Within r²SCAN, Sn2CdPb2SeTe4 in Amm2 (remark: doubtful: the cell and its end members may not have kept one structure) is found to have an energy of mixing from Sn2Pb3SeTe4 and Sn2Cd3SeTe4 in the I4/mmm structure of 3.522 meV/atom.